Calculated properties

LiTaOsSn (space group F-43m) / WC / mean electron effective mass 0.42 electron masses